First-principles data

H [Cmmm], +2.25% shear strain between [010] and [100] by rSCAN => m_e* 0.78 m0